an isolated pair of neutral P and Pt atoms, lowest electronic state found, relative to the separate atoms
functional: scalar-relativistic PBE0
remark: not checked against measurements; lacks spin-orbit coupling, which matters here
pair interaction energy at an interatomic distance of 1 Å: 123.6 eV
pair interaction energy at an interatomic distance of 1.1 Å: 75.38 eV
pair interaction energy at an interatomic distance of 1.2 Å: 45.34 eV
pair interaction energy at an interatomic distance of 1.3 Å: 26.32 eV
pair interaction energy at an interatomic distance of 1.4 Å: 14.27 eV
pair interaction energy at an interatomic distance of 1.5 Å: 6.622 eV

amorphous Si4O5N2, one triplet O2 molecule
functional: PBE0-D3(BJ) on r²SCAN+rVV10 geometries
remark: not checked against measurements; a learned potential made the glass; the search can miss sites where the gas takes an electron or reacts
dissolution energy at the most favourable site (referenced to the free gas, negative for binding, 5-cell median): -0.09 eV

gas-phase EI fragmentation CF3CH=CF2 + e⁻ → [F]⁺ + CF2CHCF2 + 2e⁻, parent molecule: 1,1,3,3,3-pentafluoropropene
functional: CCSD(T)//ωB97X-D3(BJ)
0 K thermochemical threshold energy: 22.42 eV

bare Au(111), ordered monolayer of the phosphonic acid C4H11O3P (R-PO(OH)2 → RPO3H* + ½ H2, R = butyl)
functional: r²SCAN+rVV10 on rev-vdW-DF2 geometries
remark: not checked against measurements; without the herringbone reconstruction; a small difference, which magnifies errors
ΔE_rxn per additional molecule for a coverage change from 3.43 to 3.92 nm⁻² (exothermic if negative): -0.8 eV
ΔE_rxn per additional molecule for a coverage change from 3.92 to 4.58 nm⁻² (exothermic if negative): -1.2 eV

the reaction SiH* → H* + Si* on Rh(111) precovered with 7.9 CO per nm², 1.01 nm² cell
functional: r²SCAN+rVV10//rev-vdW-DF2
remark: the same calculation in rev-vdW-DF2 missed its lab check on clean surfaces' barriers; the barrier may be too high, as the path starts above the reactants' lowest state; the slab's lower magnetic state isn't used; the clean surface's value is doubtful
transition-state energy relative to that on the clean surface, both referenced to the gas phase: 0.42 eV

diamond cubic Si, C_i center, charge -1, spin 1/2, about Cs symmetry, nucleus: Si with 4 Si at 2.37 to 2.44 Å, 3.36 Å from the atom with the most spin
functional: DD-PBE0 on HSE06 geometries
remark: the isotropic part lacks core polarization
A_iso(²⁹Si): -57.5 MHz
anisotropic HF interaction constant b for ²⁹Si (defined by A∥ = a + 2b): 1.92 MHz

Al2O3 on 4H-SiC(0001), C atom (bonded to 3 Si at 1.87 to 1.90 Å and 1 Al at 1.99 Å; 3.0 Å from the defect's centre; 0.8 Å into the 4H-SiC from the interface at the C face (000-1) of 4H-SiC) at a C dangling bond (backed by three Si) (charge 0; spin moment 1 μB; 1.1 Å into the 4H-SiC from the interface at the C face (000-1) of 4H-SiC) in a stack
functional: PBEsol ΔSCF on HSE06 geometries
remark: atoms' shifts narrowly missed their lab check; one small model of the interface; the mean of any spin-split line
ΔBE (C 1s, same atom, with defect minus without): -0.05 eV

EtSH adsorbed on bare Ge(100), with buckled dimers (p(2×2)), coverage 0.78 per nm², intact
functional: RPA@PBEsol//r²SCAN+rVV10
remark: this method missed its lab check
E_slab+ads − E_slab − E_ads,free: -0.95 eV

Mg_Si defect in a free-standing MoSi2N4 monolayer
functional: r²SCAN+rVV10
preferred charge state when the Fermi level lies at the middle of the band gap: -1 e

CuO(ads) on Cu(111)
functional: detailed balance with unit sticking on optB88-vdW//rev-vdW-DF2
remark: the same calculation in rev-vdW-DF2 missed its lab check on binding energies
lg(k_des/s⁻¹) at T = 200 °C: -25.3
lg(k_des/s⁻¹) at T = 300 °C: -18.0
lg(k_des/s⁻¹) at T = 400 °C: -13.0

β-Si3N4, B_Si-B_Si complex, charge -1, spin 1/2, about Cs symmetry, nucleus: N with 1 B at 1.59 Å and 2 Si at 1.73 Å, 2.65 Å from the atom with the most spin, mean of 2 alike
functional: HSE06
spin-up minus spin-down p occupation in the atom's PAW sphere: 0.013 electrons

low-density amorphous InGaZnO4 (5.53 g/cm³), Ga atom (bonded to 4 O; 2.23 Å from the defect) at interstitial H (charge -1; as a hydroxyl; nearest metals Ga at 2.2 Å, Zn at 2.4 Å, In at 2.7 Å, Ga at 2.8 Å and Zn at 2.9 Å)
functional: HSE06 on r²SCAN geometries
remark: such values missed their lab check; a learned potential made the glass; metals trap two of the electrons, and in HSE06 such forms are almost never as stable as charge +1; includes a lasting rearrangement of the glass; the sign means little, as η is near 1
⁷¹Ga C_Q: -15.9 MHz

epsilon-NiIn (space group P6/mmm), averaged over orientations, single crystal with fully diffuse surfaces
functional: PBEsol + a Boltzmann size-effect model
remark: not checked against measurements; its bulk resistivity comes from a calculation that missed its lab check
resistivity of a 5 nm wide square wire at 295 K: 68.1 μΩ-cm
resistivity of a 10 nm wide square wire at 295 K: 42.3 μΩ-cm
resistivity of a 20 nm wide square wire at 295 K: 29.0 μΩ-cm
resistivity of a 50 nm wide square wire at 295 K: 20.7 μΩ-cm

reaction Pt(CH3)2(cod)(g) + 1/2 Si2H6(g) → PtSi(s) + 5 C2H2(g) + 11/2 H2(g), cod: 1,5-cyclooctadiene
functional: r²SCAN+rVV10//rev-vdW-DF2
remark: this method missed its lab check, putting depositions too far uphill
ΔE_elec of reaction: 11.90 eV
reaction free energy at 200 °C with each gas at 1 bar: 4.38 eV
reaction free energy at 300 °C with each gas at 1 bar: 3.08 eV
reaction free energy at 400 °C with each gas at 1 bar: 1.77 eV

H_i in a-In-Ga-Zn-O (In:Ga:Zn = 1:4:1), charge -1, with H bonded to Ga at 1.56 Å, and 2.40 Å from the nearest O
functional: r2SCAN
remark: a learned potential made the glass; this method's wavenumbers just missed their lab check
highest H vibrational frequency in the harmonic approximation: 1887 cm-1
net atomic charge of H from Bader analysis: -0.41 e

Ru(hfac)2(CO) adsorbed on Ru(0001), hfac: hexafluoroacetylacetonate
functional: rev-vdW-DF2
shortest Ru_ads–Ru_surf distance: 2.74 Å
d_min(O–Ru), adsorbate O to surface Ru: 2.09 Å
d_min(C–Ru), adsorbate C to surface Ru: 2.19 Å
Ru–C bond length in the adsorbate: 1.86 Å
max. C-O bond length (adsorbate): 1.42 Å
max. Ru-O bond length (adsorbate): 2.10 Å

Ge–Si hydrolysis (cluster: GeH(GeH3)(SiH3)-SiH3, model for: SiGe, reagent and solvent: water), 3 further explicit waters, in pure water, direct path with no adduct
functional: ωB97M-V/SMD//B3LYP-D4
remark: this method missed its lab check; ωB97M-V's barriers for Ge and SiGe are far above those from measured etch rates
ΔE‡_elec(gas) contribution to ΔG‡ (25 °C): 219.2 kJ mol⁻¹
continuum solvation contribution to the Gibbs energy of activation at 25 °C: -63.1 kJ mol⁻¹
ΔZPE term of the free-energy barrier ΔG‡ at 25 °C: -1.8 kJ mol⁻¹
finite-temperature enthalpy correction to the Gibbs free energy barrier (without ZPVE) at 25 °C: 2.4 kJ mol⁻¹
entropy term (-TΔS) of the free energy barrier at 25 °C: 39.5 kJ mol⁻¹

third intermediate in the aqueous cleavage of the Si-O bond of Si(NHSiH3)2(OH)-OSiH3 (a cluster model of silicon oxynitride) by water (helped by H3PO4), 3 further explicit waters, etchant at 1 mol/L, associative path; at this point: adduct
functional: B3LYP-D4/C-PCM
Si–O_LG distance (LG: leaving group): 1.925 Å

cubic diamond (C), O_C-Al_C complex, charge -1, atom: C with 3 C at 1.48 to 1.55 Å and 1 Al at 2.23 Å, 2.2 Å from the defect
functional: r²SCAN ΔSCF
remark: such values missed their lab check
binding-energy shift of the C 1s photoemission peak from its position in the defect-free material: -3.67 eV
initial-state contribution to the C 1s core-level shift relative to the perfect crystal: -3.52 eV
screening contribution to the C 1s binding-energy shift with respect to the pristine crystal: -0.15 eV

an extra Ni atom in amorphous CaMgSi2O6, charge +3, Fermi level at mid-gap, mean over cells' lowest sites
functional: r²SCAN+rVV10 on r²SCAN geometries
remark: not checked against measurements; a learned potential made the glass; charge or spin leaves the guest in some cells
incorporation energy with respect to bulk Ni: 4.27 eV
incorporation energy relative to an isolated Ni atom: -0.57 eV

Ni(CH3NC(CH3)NCH2)* on Ni/Si-terminated NiSi(111)
functional: RPBE//rev-vdW-DF2
remark: the same calculation in rev-vdW-DF2 missed its lab check
formation energy (reference phases: Ni(s), CH4(g), NH3(g), H2(g)): 3.94 eV

clean (100)-oriented MgO surface, C atom (bonded to 3 H and In; one of 3 alike) of intact adsorbed InMe3, coverage 0.71 per nm²
functional: PBEsol ΔSCF on r²SCAN+rVV10 geometries
remark: not checked against measurements
C 1s binding energy shift with respect to C bound to 3 H and one In in gaseous trimethylindium: -1.39 eV

gas-phase reaction MoO2F → MoO2 + F
functional: r²SCAN+rVV10//PBE0-D3(BJ)
ΔH_rxn at 298 K: 580.2 kJ mol⁻¹

a-Al2O3 with a surface OH coverage of 7.2 per nm², reaction [C2H3O2]* + Ru(EtCp)2 → EtCp* + [C2H3O2]Ru(EtCp)* (Ru(EtCp)2 = bis(ethylcyclopentadienyl)ruthenium) at a full inhibitor layer of acetic acid (bound by AcOH + OH* → C2H3O2* + H2O; 5.4 per nm²), 1.11 nm² cell, gas at 10 Pa
functional: transition-state theory on rev-vdW-DF2//r²SCAN+rVV10
remark: not checked against measurements; crowded by its periodic images; from a constrained structure, not a true saddle; one patch of a glass that a learned potential made; the final products' energy is unknown; the reference layer relaxed to a lower form; the slab has a lower form; with estimated vibrations
log10 of the net rate per site in s⁻¹ at 150 °C, for this reaction in the absence of competing ones: -56.3
log10 of the net rate per site in s⁻¹ at 250 °C, for this reaction in the absence of competing ones: -46.0
log10 of the net rate per site in s⁻¹ at 350 °C, for this reaction in the absence of competing ones: -39.0

charge-compensated In-doped tetragonal HfO2 (P42/nmc) with In on 6.25% of cation sites and vacancies on 1.56% of O sites, clamped to the polar phase's (111) plane at 0% biaxial strain, in its own lowest orientation, one quasi-random Hf30In2O63 cell
functional: r²SCAN+rVV10
remark: the tetragonal cell is distorted, and is tetragonal only on average
average Born effective charge of In: 3.53 e
average Born effective charge of Hf: 5.20 e
average Born effective charge of O: -2.59 e

gas-phase ligand-exchange reaction WOCl4 + Si2H6 → WH(O)Cl3 + SiH3SiH2Cl
functional: ωB97X-D3(BJ)
new W–H bond length in the first product: 1.69 Å
Mayer bond order of the first product's new tungsten–hydrogen bond: 0.91
Hirshfeld atomic charge of tungsten in product 1: 0.64 e
Si-Cl distance (new bond, second product): 2.06 Å
Mayer bond order (MBO) of the newly formed Si–Cl bond in the second product: 1.11
Hirshfeld net atomic charge on the silicon atom at the site of reaction in the second product: 0.25 e

WO2F2(ads) on Si-terminated WSi2(112), tetragonal phase
functional: RPBE//rev-vdW-DF2
remark: the same calculation in rev-vdW-DF2 missed its lab check
chemisorption or physisorption energy (negative if bound): -1.80 eV
formation energy (reference phases: W(s), HF(g), H2O(g), H2(g)): -2.82 eV

amorphous Ga2O3, Ga atom (bonded to 5 O; 3.37 Å from the defect) at an O vacancy holding two H (charge 0; as two H on metals; the missing O was bonded to 3 Ga; nearest metals Ga at 1.7 Å, Ga at 1.9 Å, Ga at 2.1 Å, Ga at 2.9 Å and Ga at 3.2 Å)
functional: r2SCAN
remark: such values missed their lab check; a learned potential made the glass
⁷¹Ga C_Q: 23.7 MHz
asymmetry parameter of the nuclear quadrupole interaction: 0.42

gas-phase reaction HF + cyclo[OSiH2OSiH2OSiH2] → HOSiH2OSiH2OSiH2F, second reactant: a molecular model of a siloxane ring of three Si; surface modeled: silica
functional: PBE0-D3(BJ)//ωB97X-D3(BJ)
remark: not checked against measurements
activation enthalpy ΔH‡ at 298 K for the singlet pathway from isolated reactants: 59.6 kJ mol⁻¹

CsCl-type RuAl Σ3 (112)[1-10] symmetric tilt boundary with Mg replacing Al, 2.29 solute atoms per nm²
functional: r2SCAN
minimum Mg–Ru separation: 2.61 Å
minimum Mg–Al separation: 2.72 Å
Bader partial charge on the Mg solute: 1.59 e
Δδ_n (normal expansion, relative to clean GB): 0.04 Å

Ir (space group Fm-3m), isolated [110] nanowire with a diameter of 0.45 nm, made, 3 atoms per repeat, 300 K, current along the wire
functional: PBEsol on rescaled r²SCAN geometries
remark: not checked against measurements; the relaxation wasn't fully converged; functionals differ widely on its moments
Sharvin conductance: 4.39 G₀
conductance per unit cross-section in the ballistic limit: 2.18 ×10¹⁵ S/m²
area-normalized ballistic conductance relative to bulk: 1.07
bulk-normalized conductivity (CRTA, same τ as bulk): 0.502
relative contribution of the majority spin channel to the total ballistic conductance: 64 %

CH2NH* dissociation to CHNH* and H* on C54-phase TiSi2(131) with mixed Si/Ti termination (indexed with a < b < c)
functional: harmonic transition-state theory on RPBE//rev-vdW-DF2
log10(k_1/s⁻¹), forward step, T = 200 °C: 7.0
log10(k_1/s⁻¹), forward step, T = 300 °C: 8.1
log10(k_1/s⁻¹), forward step, T = 400 °C: 8.9
log10 of the backward rate constant in site⁻¹ s⁻¹ at 300 °C and unit coverages: 9.3
log₁₀ of the surface reaction probability per collision from the gas phase at 300 °C: 0.0